Q: What does r2SCAN meta-GGA give for tungsten on the Al sublattice at the Σ3 (111)[1-10] symmetric tilt grain boundary in NiAl with the CsCl structure (solute concentration per unit boundary area: 3.52 nm⁻²)?
A: The nearest-neighbor W-Ni distance (shortest) is 2.57 Å, the nearest-neighbor W-Al distance (shortest) is 2.93 Å, the tungsten solute charge by Bader partitioning is 0.54 e and the grain boundary expansion relative to the clean boundary, measured along the boundary normal is 0.06 Å.